Computed values

| crystal | system | theory | remark | result |
|---|---|---|---|---|
| SiO2 on Si3N4 | Si atom (bonded to 2 O at 1.62 to 1.63 Å, 1 N at 1.72 Å and 1 Si at 2.43 Å; 1.2 Å from the defect's centre; 0.2 Å into the amorphous Si3N4 from the interface) at an O vacancy (charge 0; 0.3 Å into the amorphous Si3N4 from the interface) in a stack | r2SCAN ΔSCF on HSE06 geometries | atoms' shifts narrowly missed their lab check; one small model of the interface; the frozen core made Si's shifts 12% too large in test molecules | core-level Si 2p binding-energy shift (relative to the mean line inside the amorphous Si3N4 without the defect) 0.14 eV |
| AlN | pair made of a silicon-for-aluminum substitution and a boron-for-aluminum substitution (Si_Al–B_Al), charge -1, atom: Si with 4 N at 1.68 to 1.80 Å, part of the defect | PBEsol ΔSCF on r2SCAN geometries | such values missed their lab check; the frozen core may make Si's shifts 10 to 20% too large | core-level Si 2p binding-energy shift (relative to Si on Al's site at charge +1) -1.39 eV |
| Si₃N₄/Al₀.₂₅Ga₀.₇₅N structure with polar interfaces | Si atom (bonded to 1 H at 1.51 Å and 3 N at 1.68 to 1.78 Å; 2.3 Å from the defect's centre; 2.1 Å into the amorphous Si3N4 from the interface at the metal face (0001) of Al0.25Ga0.75N) at interstitial H (charge +1; 1.8 Å into the amorphous Si3N4 from the interface at the metal face (0001) of Al0.25Ga0.75N) in a stack | r2SCAN ΔSCF on HSE06 geometries | atoms' shifts narrowly missed their lab check; one small model of the interface; includes a wider rearrangement of the stack; a bond of the stack has broken; the frozen core made Si's shifts 12% too large in test molecules | core-level Si 2p binding-energy shift (relative to the same atom without the defect) -1.33 eV |
| model 2 of an amorphous SiO₂ film on amorphous InGaZnO₄ | Si atom (bonded to 1 F at 1.57 Å and 3 O at 1.61 to 1.64 Å; bonded to the added F; 5.8 Å into the amorphous SiO2 from the other interface) at an O vacancy with added 2 F (charge 0; 5.3 Å into the amorphous SiO2 from the interface) in a stack | r2SCAN ΔSCF on HSE06 geometries | atoms' shifts narrowly missed their lab check; one small model of the interface; the frozen core made Si's shifts 12% too large in test molecules | core-level Si 2p binding-energy shift (relative to the same atom without the defect) 0.20 eV |
| strained Si pseudomorphic on Si₀.₇₅Ge₀.₂₅(001) | Si atom (bonded to 1 H at 1.70 Å and 4 Si at 2.35 to 2.54 Å; bonded to the added H; 0.9 Å into the Si from the interface) at interstitial H (charge -1; 1.9 Å into the Si from the interface) in a stack | HSE06 ΔSCF | atoms' shifts narrowly missed their lab check; one small model of the interface; the frozen core made Si's shifts 12% too large in test molecules | core-level Si 2p binding-energy shift (relative to the same atom without the defect) -0.44 eV |
| Si3N4 on Si(001) | Si atom (bonded to 4 Si at 2.36 to 2.51 Å; 4.2 Å from the defect's centre; 8.1 Å into the Si from the other interface) at interstitial H (charge -1; 8.1 Å into the Si from the interface) in a stack | r2SCAN ΔSCF on HSE06 geometries | atoms' shifts narrowly missed their lab check; one small model of the interface; the frozen core made Si's shifts 12% too large in test molecules | core-level Si 2p binding-energy shift (relative to the same atom without the defect) -0.69 eV |
| orthorhombic Hf0.5Zr0.5O2(100) on amorphous SiO2 | Si atom (bonded to 4 O at 1.59 to 1.65 Å; 1.7 Å from the defect's centre; 0.3 Å into the amorphous SiO2 from the interface) at an O vacancy (charge +2; 1.9 Å into the amorphous SiO2 from the interface) in a stack | r2SCAN ΔSCF on HSE06 geometries | atoms' shifts narrowly missed their lab check; one small model of the interface; the alloy is an ordered stand-in; includes a wider rearrangement of the stack; atoms move off their sites; the defect has rebonded away from its first site; the frozen core made Si's shifts 12% too large in test molecules | core-level Si 2p binding-energy shift (relative to the same atom without the defect) -0.35 eV |
| Si(001)–Si₄O₅N₂ interface | Si atom (bonded to 3 O at 1.59 to 1.78 Å and 1 Si at 2.32 Å; 1.7 Å from the defect's centre; 0.9 Å into the amorphous Si4O5N2 from the interface) at an N vacancy (charge +1; 1.9 Å into the amorphous Si4O5N2 from the interface) in a stack | PBEsol ΔSCF on HSE06 geometries | atoms' shifts narrowly missed their lab check; one small model of the interface; atoms move off their sites; the frozen core made Si's shifts 12% too large in test molecules | core-level Si 2p binding-energy shift (relative to the same atom without the defect) 1.29 eV; initial-state part of the Si 2p shift (relative to the same atom without the defect) 1.26 eV; final-state (screening) part of the Si 2p shift (relative to the same atom without the defect) 0.03 eV |